DFT results

1. single Ir adatom on Ir(111) under 3% biaxial tensile strain: r²SCAN+rVV10 shortest interatomic distance to Ir at the top of the lowest hopping barrier 2.38 Å, transition-state height above the clean surface's topmost atom, for the lowest-barrier hop 1.76 Å, Bader charge at the transition state of the lowest-barrier hop -0.06 e, absolute value of the Hirshfeld-projected spin moment on the adatom, easiest-hop TS 1.36 μB